otherwise H-terminated Ge(110), reaction NH3(g) → NH2* + H* (dissociative adsorption) at two bonded surface atoms (bare Ge and bare Ge), cell cross-section 1.36 nm² parallel to the surface by r2SCAN+rVV10 => N-Ge distance at the transition state (a bond that the reaction forms) 1.95 Å, H-Ge distance at the transition state (a bond that the reaction forms) 1.75 Å, N-H distance at the transition state (a bond that the reaction breaks) 1.55 Å, lower bound on the transition state's imaginary frequency 1224 cm-1
clean Si(001)-2×1, reaction NH3(g) → NH2* + H* (dissociative adsorption) at the two atoms of one dimer (bare Ge and bare Ge), 2.36 nm² cell by r2SCAN+rVV10 => N-Ge distance at the transition state (a bond that the reaction forms) 1.95 Å, H-Ge distance at the transition state (a bond that the reaction forms) 1.73 Å, N-H distance at the transition state (a bond that the reaction breaks) 1.57 Å, lower bound on the transition state's imaginary frequency 1188 cm-1